Calculated properties

We ran AM05 on NiUP2 (space group #129) and found that its magnetization M is 0.26 μB/atom. We ran DFT (r2SCAN) on Cu2CeLaSi2 (space group #164) (periodic 1/1 multilayer) and found that its magnetization M is 0.15 μB/atom. When a 2D slab of Mn2SSe2 is calculated with r2SCAN+rVV10+SOC, the magnetization M is 1.60 μB/atom. When TaNbMn2Ni4 (space group P4/nmm) (2 + 2 superlattice) is calculated with DFT (PBEsol), the magnetization M is 0.54 μB/atom.